crystal, functional, remark, penetration barrier through the sheet from the most stable site [eV]
one Pd atom on substrate-free monolayer 1H-MoS2 with one vacant Mo site, rev-vdW-DF2 on r²SCAN+rVV10 geometries, not checked against measurements; leaving the opening costs more, 0.41